Computed values

1. gas-phase ligand exchange SiH2Cl2 + Al(N(CH3)2)3 → SiHCl2N(CH3)2 + AlH(N(CH3)2)2: PW6B95-D3(BJ)//ωB97X-D3(BJ) (remark: not checked against measurements; a lower saddle may exist) H(TS) − ΣH(isolated starting reactants) at 298 K for step 1 of 2 on the singlet path -11.7 kJ/mol
2. clean Ge(100)-p(2×2) with buckled dimers, reaction SiH3Cl → SiH3* + Cl*, 1.28 nm² supercell: optB88-vdW//r2SCAN+rVV10 (remark: r2SCAN+rVV10 missed its lab check on barriers; a lower path may exist) ΔE‡ (from the adsorbed state) 0.36 eV, ΔE‡ relative to the separated reactants -0.12 eV
3. +2 charge state of the peroxide created when holes self-trap in amorphous 3:1:1 In-Ga-Zn oxide, on atoms within a few angstroms of one oxygen site at the valence band top, originally bonded to gallium at 1.83 Å, zinc at 2.03 Å and indium at 2.10 Å: HISS (remark: a learned potential made the glass; not checked against measurements, and a related check on crystals missed; one site in one model) (0/2+) CTL below the CBM 1.97 eV, (0/2+) CTL above the VBM 1.15 eV
4. reaction Pt(MeCp)(CH3)3(g) + 1/3 Si3H8(g) → PtSi(s) + cyclo[C(CH2)CHCHCHCH](g) + 3/2 C2H4(g) + 10/3 H2(g): ωB97M-V with measured sublimation enthalpies and rev-vdW-DF2's formation energy of the solid (remark: this method missed its lab check) ΔH_298K for the reaction -0.71 eV
5. MoO<sub>2</sub>(NH<sub>2</sub>)Cl(a) + H(a) → MoO<sub>2</sub>(NH<sub>2</sub>)(a) + HCl(a) step on a β-Mo<sub>2</sub>N(001) slab with both Mo and N in the terminating layer: r2SCAN+rVV10//rev-vdW-DF2 (remark: this method puts whole depositions too far uphill) reaction energy relative to isolated adsorbed species, without coadsorbate interactions 2.64 eV
6. interstitial H in non-crystalline In-Zn oxide of metal ratio In:Zn = 1:3, 153-atom supercell, sample 7: DD-PBE0 + transition-state theory with r2SCAN prefactors (remark: a learned potential made the glass; the activation energy is too high, to judge by measurements) log₁₀ D<sub>q</sub> (cm² s⁻¹), q = +1, at 100 °C -18.2, log₁₀ D<sub>q</sub> (cm² s⁻¹), q = +1, at 200 °C -14.4, log₁₀ D<sub>q</sub> (cm² s⁻¹), q = +1, at 300 °C -11.9, log₁₀ D<sub>q</sub> (cm² s⁻¹), q = +1, at 400 °C -10.2
7. polar orthorhombic (Pca21) HfO2 with In on 6.25% of the cation sites and Ta on 6.25% of the cation sites, stress-free, one quasi-random Hf28In2Ta2O64 cell, uniform polarization reversal with oxygen crossing the cation planes, through Pbcm: r2SCAN+rVV10 V‡ per cation site 32.31 Å^3, calculated bandgap energy (at the transition state) 4.30 eV
8. amorphous mixed oxide of indium, gallium and zinc in the atomic proportions 2:1:2, O atom (bonded to 3 In and 1 Ga at 1.90 to 2.24 Å), non-defective cell, melt-quench realization 3: r2SCAN with semicore states (remark: such values missed their lab check; a learned potential made the glass) C_Q(¹⁷O) -1.86 MHz
9. Al<sub>0.67</sub>Sc<sub>0.33</sub>N in the flat-layer P6_3/mmc-type hexagonal structure (planarity imposed), with Zn on 4.17% and Ti on 4.17% of cation sites, zero stress, one Al<sub>28</sub>Sc<sub>16</sub>Ti<sub>2</sub>Zn<sub>2</sub>N<sub>48</sub> special quasirandom structure (SQS): GGA-PBEsol (remark: not checked against measurements) relative energy with respect to the wurtzite phase 20.7 meV per formula unit
10. reaction Al(Me-amd)(CH3)2* → Al(CH3)2* + Me-amd* on Ru(0001), Me-amd: N,N'-dimethylacetamidinate: harmonic transition-state theory on r2SCAN+rVV10//rev-vdW-DF2 (remark: the same calculation in rev-vdW-DF2 missed its lab check on barriers; a bond is so stretched that an adsorbate may be little more than its pieces) decadic logarithm of the forward rate coefficient in s⁻¹ at 200 °C 9.0, decadic logarithm of the forward rate coefficient in s⁻¹ at 300 °C 9.9, decadic logarithm of the forward rate coefficient in s⁻¹ at 400 °C 10.5
11. CH on S's site in free-standing monolayer 1T-SnS2: HSE (remark: a lower bound, as the guest's own compounds aren't counted; not checked against measurements) E<sub>f</sub> (q = 0), Sn-rich, μ_C from graphite and μ_H from H<sub>2</sub> gas 2.88 eV, E<sub>f</sub> (q = 0), S-rich, μ_C from graphite and μ_H from H<sub>2</sub> gas 3.56 eV
12. HF-mediated Ga–O bond scission in the Ga<sub>2</sub>O<sub>3</sub> model cluster GaF<sub>2</sub>(H<sub>2</sub>O)-OGa(OH)<sub>2</sub>(H<sub>2</sub>O) in water, 3 additional explicit H₂O, etchant at 1 mol L⁻¹, path starting with binding of the new group at the metal center: r2SCAN-D4/SMD//B3LYP-D4 (remark: this method missed its lab check; includes the metal's uptake of water; the metal may hold too few waters; forms with a further bridge, which can be much lower, were left out) G<sub>rel</sub> of the reactant complex (RC) at 25 °C, with the infinitely separated reactants set to zero -27.7 kJ/mol, relative Gibbs energy of TS1 (Ga-F bond forming and H transfer, 25 °C, separated reactants taken as zero) -15.5 kJ/mol, ΔG(INT) relative to isolated reactants (bond unbroken, new metal-bound group other than H₂O, T = 25 °C) -36.2 kJ/mol, ΔG‡(TS2) with respect to the separated reactants for Ga–O bond scission at 25 °C -16.5 kJ/mol, Gibbs free energy of the product complex relative to the separated reactants at 25 °C -33.2 kJ/mol
13. amorphous mixed oxide of indium, gallium and zinc in the atomic proportions 2:1:1, Ga atom (with a share of the trapped electrons; neighbours O at 1.88, 1.89 and 1.99 Å; nearest metal In at 2.80 Å; 1.66 Å from the defect) at an O vacancy (charge 0; the missing O was bonded to 2 In, 1 Ga and 1 Zn; nearest metals Ga at 1.7 Å, In at 2.0 Å, In at 2.2 Å, Zn at 2.2 Å and Zn at 3.1 Å): r²SCAN (remark: not checked against measurements; a learned potential made the glass; it may ionize in a larger cell; with the core hole its sign may differ) Ga 1s BE shift (initial state only) vs. mean Ga BE of the defect-free film 0.44 eV, initial-state Ga 1s core-level shift (CLS) from the same atom's binding energy in the pristine structure 0.11 eV
14. reaction CH<sub>2</sub>CHCH(CH<sub>2</sub>)O* + O* → CH<sub>2</sub>CH(O)CHCH* + OH* on the Ir(111) surface: rev-vdW-DF2 C-H bond length in the transition state (breaking bond) 1.40 Å, H–O distance in the transition state, forming bond 1.22 Å, ν‡ (magnitude of the imaginary frequency, fixed slab) 1449 cm^-1, total net Bader charge of the adsorbed species in the TS geometry -1.16 e, change in forward activation energy on including zero-point energy -0.18 eV
15. amorphous Ga-Zn oxide (Ga:Zn = 1:1), O atom (bonded to 2 Ga and 1 Zn; 2.59 Å from the defect) at interstitial H (charge -1; as H on metal; nearest metals Zn at 1.7 Å, Zn at 1.8 Å, Ga at 2.5 Å, Zn at 3.1 Å and Ga at 3.3 Å): HSE06 on r2SCAN geometries (remark: such values missed their lab check; a learned potential made the glass; usually not the lowest form at this charge) C_Q(¹⁷O) 5.93 MHz
16. a-HfO<sub>2</sub> with a surface OH coverage of 6.7 per nm², tetrakis(dimethylamido)hafnium adsorbed on a full inhibitor layer of hexamethyldisilazane (bound by SiMe3(NHSiMe3) + H* → SiC3H9* + SiC3H11N; 2.5 per nm²), less one molecule per cell,, 1.19 nm² supercell: transition-state theory on rev-vdW-DF2//r2SCAN+rVV10 (remark: not checked against measurements; one patch of a glass that a learned potential made; with estimated vibrations) Arrhenius activation energy for molecular desorption (250 °C) 0.79 eV, common logarithm of k<sub>des</sub> in s⁻¹ for the molecularly adsorbed species leaving intact at 150 °C 9.6, common logarithm of k<sub>des</sub> in s⁻¹ for the molecularly adsorbed species leaving intact at 250 °C 11.4, common logarithm of k<sub>des</sub> in s⁻¹ for the molecularly adsorbed species leaving intact at 350 °C 12.7
17. wurtzite-structure AlN with 33.3% of its cation sites occupied by Sc, (0001) film, equibiaxial strain 0%, one SQS realization, cell contents Al<sub>32</sub>Sc<sub>16</sub>N<sub>48</sub>: r2SCAN+rVV10 (remark: this method missed its lab check) electromechanical coupling factor kt² 21.0 %
18. a-Al<sub>2</sub>O<sub>3</sub> with a surface OH coverage of 7.2 per nm², reaction O-[C5H15N2Si]* + MoO2Cl2 → O-MoO2Cl* + [C5H15N2Si]Cl at a full inhibitor layer of tris(dimethylamino)(methyl)silane (bound by SiMe(NMe2)3 + H* → SiC5H15N2* + C2H7N; 1.8 per nm²), less one molecule per cell,, 1.11 nm² supercell: optB88-vdW//r2SCAN+rVV10 (remark: not checked against measurements; one patch of a glass that a learned potential made; the slab has a lower form) ΔE, separated reactants → adsorbed products -0.58 eV, ΔE, separated reactants → separated products 0.43 eV
19. Ruddlesden-Popper Sr3Ti2O7 with 1 La for Sr and 1 Sc for Ti in 2 formula units, lowest arrangement found, stress-free, space group P1, the ideal Ruddlesden-Popper cell's axes a ≤ b, single domain at 0 K and fixed strain: r2SCAN+rVV10 with PBEsol's Born charges and ε∞ (remark: this method missed its lab check; seems to include a switch that may be irreversible; the cell is polar, so this may be a frozen ferroelectric's response) a-axis relative permittivity between −1 and +1 MV/cm 101, induced polarization along the a axis at 1 MV/cm for the stiffer field polarity 6.48 μC/cm2, stored energy density at 1 MV/cm along a (stiffer field polarity) 3.00 J/cm³, P(1 MV/cm) − P(0) along a in the softer sense 11.25 μC/cm2, energy storage density (ESD) at 1 MV/cm in the softer of the ±a directions 3.09 J/cm³
20. isolated neutral Kr–Ag diatomic system, lowest-energy electronic solution found, head-on encounter, energy as E<sub>CM</sub>: scalar-relativistic PBE0 (remark: not checked against measurements) internuclear separation at closest approach for E = 1 eV 2.311 Å, internuclear separation at closest approach for E = 3 eV 2.014 Å, internuclear separation at closest approach for E = 10 eV 1.709 Å, internuclear separation at closest approach for E = 30 eV 1.437 Å, internuclear separation at closest approach for E = 100 eV 1.148 Å, internuclear separation at closest approach for E = 300 eV 0.910 Å
21. gaseous Ni(CO)2(PF3), name: dicarbonyl(trifluorophosphine)nickel: r2SCAN-D4//ωB97X-D3(BJ) (remark: not checked against measurements; the double hybrid and the other functionals disagree) vertical ionization potential 8.98 eV, adiabatic ionisation potential (AIP) 8.47 eV
22. O in place of one Si atom 0.4 Å below the Si-terminated NbSi2(10-12) surface, O relaxes off the site: RPBE on rescaled rev-vdW-DF2 geometries (remark: the same calculation in rev-vdW-DF2 missed its lab check on pure metals) substitution energy of O for Si (O referenced to gas-phase H<sub>2</sub>O minus H<sub>2</sub>, Si to solid Si) -0.28 eV, energy of segregation from the corresponding site 4.1 Å deep to this site (negative if favorable) -3.32 eV
23. hydrogenated a-SiCN containing 39 atom % H (Si<sub>36</sub>N<sub>22</sub>C<sub>28</sub>H<sub>54</sub> supercell), reaction Si-H + NH3 → Si-NH2 + H2 of one molecule with one Si-H bond, at one 1.49 Å bond picked as typical, with the attacked Si bonded to 1 H and 3 C, and the leaving H to 1 Si, at the transition state: r2SCAN+rVV10 (remark: the glass is a bond-switching model) imaginary normal-mode frequency with the remainder of the glass matrix immobilized 1074 cm^-1, separation between the Si under attack and the departing H 1.96 Å, Si···N separation of the attacked centre and the guest molecule's N 1.90 Å, r(N_mol···H_transferred) 1.16 Å, H···H separation (leaving atom to transferred atom) 1.22 Å
24. Ta2AlC MAX phase (P63/mmc), r2SCAN structure: PBEsol + Boltzmann transport with a constant mean free path (remark: the same calculation in r2SCAN missed its lab check; so anisotropic that a polycrystal's value can lie far from the mean) 295 K ordinary Hall coeff. (low field, B along a, − for electrons, + for holes) -3.40 ×10⁻¹⁰ m³/C, 295 K low-field ordinary Hall coefficient (B along c, electrons negative, holes positive) -1.39 ×10⁻¹⁰ m³/C, ordinary R<sub>H</sub> at 295 K (low-field limit, directional average, negative if electron-like) -2.73 ×10⁻¹⁰ m³/C
25. ZrO<sub>2</sub>:Cd (Pca2₁, 3.12% cation-site substitution, 1.56% of O sites vacant for charge balance), 0 GPa, one Zr<sub>31</sub>CdO<sub>63</sub> quasirandom supercell, spatially uniform +P to −P switching, cross-plane oxygen motion through Pbcm: r2SCAN+rVV10 V‡ per cation site 33.23 Å^3, calculated bandgap energy (at the transition state) 3.20 eV
26. intermediate in the aqueous oxidation of the Si-Si bond of SiH2(OH)-SiF3 (a cluster model of silicon) by H2O2, 3 further explicit waters, etchant at 1 mol/L, multistep oxidation; at this point: with the bond whole: ωB97M-V/SMD//B3LYP-D4 Wiberg bond index of the Si–Si bond to the leaving group 0.86, intrinsic atomic orbital (IAO) charge on the Si center 0.73 e, leaving Si atom charge (IAO) 1.62 e
27. bare Mo(110), O atom (bonded to C, and to 2 Mo of the surface) of intact adsorbed CO, coverage 0.89 per nm²: r2SCAN ΔSCF on r2SCAN+rVV10 geometries (remark: not checked against measurements) O 1s BE shift (after adding the work function of the surface without adsorbates, reference: O attached to C in CO vapor) -6.37 eV, initial-state contribution to the oxygen 1s chemical shift from oxygen bonded to carbon in CO vapour, corrected by adding the adsorbate-free substrate's work function -0.65 eV, electronic relaxation part of the work-function-corrected oxygen 1s XPS shift vs. O attached to C in CO vapour (Φ of the adsorbate-free surface added) -5.72 eV
28. AlCl3 on GaN(10-10) with every top Ga capped by one NH2 and every top N capped by one H, molecular adsorbate, areal density 1.01 nm⁻²: r2SCAN+rVV10 adsorbate net charge from Bader analysis 0.03 e, change in vacuum level on adsorption 1.92 eV
29. amorphous mixed oxide of indium, gallium and zinc in the atomic proportions 4:2:3, O atom (bonded to 1 Ga and 3 Zn; 3.40 Å from the defect) at an O vacancy holding one H (charge -1; as H on metal; the missing O was bonded to 3 In; nearest metals In at 1.4 Å, In at 2.1 Å, In at 2.3 Å, Zn at 2.9 Å and Zn at 3.3 Å): r²SCAN (remark: not checked against measurements; a learned potential made the glass; it may ionize in a larger cell; metals trap two of the electrons, and in HSE06 such forms are almost never as stable as charge +1; without the cell's charged background, about 0.2 eV higher per unit of positive charge; with the core hole its sign may differ) O 1s BE shift (initial state only) vs. mean O BE of the defect-free film -0.02 eV, initial-state O 1s core-level shift (CLS) from the same atom's binding energy in the pristine structure -0.02 eV
30. α-quartz SiO2 (P3221), interstitial Fe, net spin 4 μB at charge 0 and 3 μB at charge -1: r²SCAN (remark: the spin is unsure; such energies were too low in their lab check) E<sub>abs</sub> for electron photoemission to the conduction band from q = -1 (vertical) 2.65 eV, E<sub>em</sub> for hole capture at q = -1 (vertical, if radiative) 3.96 eV, vertical photoionisation energy for hole release from charge state 0 6.57 eV
31. CHCHC adsorbed on Co/Si-terminated CoSi(100): optB88-vdW//rev-vdW-DF2 (remark: the same calculation in rev-vdW-DF2 missed its lab check) E<sub>form</sub> using CH<sub>4</sub> gas and H<sub>2</sub> gas as references 3.77 eV
32. amorphous mixed oxide of indium, gallium and zinc in the atomic proportions 2:1:3, O atom (neighbours Ga at 1.84 Å (which has 4 O), Zn at 1.95 Å (4 O), In at 2.19 Å (6 O); 3.5 Å from the defect) at an O vacancy holding one H (charge -1; as H on metal; the missing O was bonded to 1 In, 1 Ga and 2 Zn; nearest metals In at 1.9 Å, Ga at 1.9 Å, Zn at 2.4 Å, Zn at 2.4 Å and Zn at 3.4 Å): LAK on r2SCAN geometries (remark: such values missed their lab check; a learned potential made the glass; it may ionize in a larger cell; metals trap two of the electrons, and in HSE06 such forms are almost never as stable as charge +1) C_Q(¹⁷O) 3.80 MHz, quadrupolar asymmetry parameter η<sub>Q</sub> 0.64